Simulation summary

titanium orthosilicate (P2₁/c, no. 14), (010)-oriented surface, 8.8 Å film; optPBE-vdW; calculated lowest direct bandgap 2.261 eV
MnFeAu₈Zn₆ (I4/mmm, no. 139); WC (remark: doubtful: it includes the strain energy of another functional's geometry); formation energy referenced to the P4/mmm phases of MnAu₄Zn₃ and FeAu₄Zn₃ 2.037 meV atom⁻¹
Ti₄AlAsN₂ (P6̄m2, no. 187), neutral Alᵢ, 32-atom cell; SG4; density of states N(E) averaged over approximately EF ± 0.4 eV 0.488 states/eV per atom
VCo₂Pt (P4/mmm, no. 123), Cu_Co, 1 in 16; r²SCAN (remark: doubtful); lattice parameter a 3.688 Å; unit cell dimension c 3.668 Å; ⟨dNN⟩ (dopant site, 12-fold coordination) 2.630 Å; volume change per atom 0.465 %